compound  space group  method  volume [Å³ per atom]
Nb<sub>7</sub>B<sub>2</sub>  Pmc2<sub>1</sub>  DFT (r2SCAN)  15.1